Computed values

r2SCAN meta-GGA predicts that Mg at the Σ13 symmetric tilt grain boundary of fcc Cu with boundary plane (431) and tilt axis [-111] (solute on the Cu site 3.1 Å away from the interface plane, boundary area of 0.98 nm² per solute atom) (remark: this method missed its lab check) has an E_seg vs. substitutional solute in bulk Cu (E_seg < 0: segregation favored) of -0.28 eV.